First-principles data

quartz (silica) (P3_221), Pb incorporated on the Si sublattice, charge +1, spin 1/2, about C1 symmetry, nucleus: O with 2 Si at 1.59 to 1.64 Å, 2.49 Å from the atom with the most spin
functional: HSE06
remark: HSE06, which gave the structure, may spread the hole too far
¹⁷O HFC principal value A_ii (lowest in magnitude): 10.7 MHz
intermediate-magnitude principal value of the ¹⁷O hyperfine tensor: 11.0 MHz
¹⁷O HFC principal value A_ii (greatest in magnitude): -34.5 MHz
A_iso^core(¹⁷O): 12.5 MHz

α-aluminum oxide, Sn incorporated on the Al sublattice, charge 0, spin 1/2, about C3 symmetry, nucleus: O with 4 Al at 1.86 to 2.01 Å, 3.2 Å from the atom with the most spin, mean of 3 alike
functional: HSE06
remark: this charge is never the stable one
¹⁷O HFC principal value A_ii (lowest in magnitude): -6.32 MHz
intermediate-magnitude principal value of the ¹⁷O hyperfine tensor: -6.37 MHz
¹⁷O HFC principal value A_ii (greatest in magnitude): -9.35 MHz
A_iso^core(¹⁷O): 0.45 MHz

monoclinic HfO2 (P21/c), Ti on Hf's site next to a vacancy of O, charge 0, spin 1, on the O site with 3 Hf at a mean 2.08 Å, about C1 symmetry, nucleus: O with 3 Hf at 2.05 to 2.10 Å, 3.65 Å from the atom with the most spin
functional: HSE06
¹⁷O HFC principal value A_ii (lowest in magnitude): -2.65 MHz
intermediate-magnitude principal value of the ¹⁷O hyperfine tensor: -2.71 MHz
¹⁷O HFC principal value A_ii (greatest in magnitude): -6.54 MHz
A_iso^core(¹⁷O): 0.86 MHz

wurtzite ZnO (P63mc), Ag on Zn's site, charge 0, spin 1/2, about C3v symmetry, nucleus: O with 3 Zn at 1.93 to 1.95 Å and 1 Ag at 2.21 Å, 2.21 Å from the atom with the most spin, mean of 3 alike
functional: HSE06
¹⁷O HFC principal value A_ii (lowest in magnitude): 1.49 MHz
intermediate-magnitude principal value of the ¹⁷O hyperfine tensor: 1.69 MHz
¹⁷O HFC principal value A_ii (greatest in magnitude): -29.5 MHz
A_iso^core(¹⁷O): 8.68 MHz

monoclinic IGZO (InGaZnO4) (P2/m), Zn monovacancy, Ga and Zn ordered in rows, charge +1, spin 1/2, about C1 symmetry, nucleus: O with 2 Ga at 1.82 to 1.99 Å and 1 Zn at 1.92 Å, 2.93 Å from the atom with the most spin
functional: HSE06
remark: the state is in doubt
¹⁷O HFC principal value A_ii (lowest in magnitude): -0.59 MHz
intermediate-magnitude principal value of the ¹⁷O hyperfine tensor: -0.72 MHz
¹⁷O HFC principal value A_ii (greatest in magnitude): -7.70 MHz
A_iso^core(¹⁷O): 1.76 MHz